First-principles data

[r²SCAN] VCr2Si [Fm-3m]: net spin moment = 0.75 Bohr magnetons per atom
[r2SCAN+rVV10] CaY2ThTe6 [No. 11]: net spin moment = 0.00 Bohr magnetons per atom
[r2SCAN+U] Fe5Nb2O12 [P1] (remark: the magnetic order is undecided): net spin moment = 0.74 Bohr magnetons per atom
[r²SCAN] Cr2MnFe2B2 [No. 65] (remark: the magnetic order is undecided): net spin moment = 0.00 Bohr magnetons per atom
[r2SCAN+D4] SiH2S [No. 14]: net spin moment = 0.00 Bohr magnetons per atom
[BEEF-vdW] Fe2Se3 [No. 9]: net spin moment = 0.00 Bohr magnetons per atom
[vdW-DF-cx] Tl3TaSe4 [No. 217]: net spin moment = 0.00 Bohr magnetons per atom
[r²SCAN] Sr2PdWO6 [Fm-3m]: net spin moment = 0.00 Bohr magnetons per atom
[r2SCAN+rVV10] YCuZnP2 [No. 156]: net spin moment = 0.00 Bohr magnetons per atom
[r²SCAN] Ca6MgHg2 [No. 189]: net spin moment = 0.00 Bohr magnetons per atom
[r²SCAN] TlAgHg2Te4 [No. 121]: net spin moment = 0.00 Bohr magnetons per atom
[r²SCAN] CoCu3In2 [No. 194]: net spin moment = 0.00 Bohr magnetons per atom
[GGA-PBE] Gd3In [No. 221]: net spin moment = 5.71 Bohr magnetons per atom
[GGA-PBE] YCr6Ge6 [P6/mmm]: net spin moment = 0.00 Bohr magnetons per atom
[r²SCAN] Ba3Mn2O8 [No. 166]: net spin moment = 0.00 Bohr magnetons per atom
[r²SCAN] Li7Si2O6(AsO4) [No. 5]: net spin moment = 0.00 Bohr magnetons per atom
[r2SCAN+rVV10] NaSb [No. 14]: net spin moment = 0.00 Bohr magnetons per atom
[r2SCAN+rVV10] SrNiSi [No. 129]: net spin moment = 0.00 Bohr magnetons per atom
[r2SCAN+rVV10] Tl2S [R-3m]: net spin moment = 0.00 Bohr magnetons per atom
[r²SCAN] V7Al3 [No. 8]: net spin moment = 0.00 Bohr magnetons per atom
[r²SCAN] Li4BeTeI4 [No. 156]: net spin moment = 0.00 Bohr magnetons per atom
[r²SCAN] Mn3Co3Zn [R-3]: net spin moment = 1.91 Bohr magnetons per atom
[GGA-PBE] TiMnFe4Si2 [No. 141]: net spin moment = 0.38 Bohr magnetons per atom
[r2SCAN+rVV10] BaSrNbMoO6 [No. 82]: net spin moment = 0.00 Bohr magnetons per atom